compound  space group  case  functional  result
YMn2Co2  I4/mmm  +0.5% equibiaxial strain in (110)  PBEsol+DMFT  largest local d moment surviving at long times in the paramagnet 3.284 Bohr magnetons; max. instantaneous d moment 3.506 Bohr magnetons
Pd3Ga  P63/mmc  -  PBEsol+DMFT  largest local d moment surviving at long times in the paramagnet 0.028 Bohr magnetons; max. instantaneous d moment 0.705 Bohr magnetons; quasiparticle mass enhancement 1.048
B20 MnSi  -  +1.5% uniaxial deformation along [001]  PBEsol+DMFT  largest local d moment surviving at long times in the paramagnet 0.657 Bohr magnetons; max. instantaneous d moment 1.964 Bohr magnetons; quasiparticle mass enhancement 1.813
MnAl2Ge  Cmcm  -  PBEsol+DMFT  largest local d moment surviving at long times in the paramagnet 0.660 Bohr magnetons; max. instantaneous d moment 1.968 Bohr magnetons; quasiparticle mass enhancement 1.925